r2SCAN predicts that polar orthorhombic (Pca21) Hf0.5Zr0.5O2 with Sr on 6.25% of the cation sites and compensating vacancies on 3.12% of the O sites ((111) film with ε_xx = ε_yy = +2% in the film plane, one Hf15Zr15Sr2O62 SQS supercell, homogeneous reversal, former spacer layers carrying the polarization afterwards and former polar layers acting as spacers) (remark: not checked against measurements) has an activation barrier for ferroelectric switching of 38.2 meV per formula unit, an energy of the switched state relative to the initial state, with the dopant sites unchanged of 33.6 meV per formula unit and a spontaneous polarization P_s (half the switched charge along c) of 28.9 μC/cm2.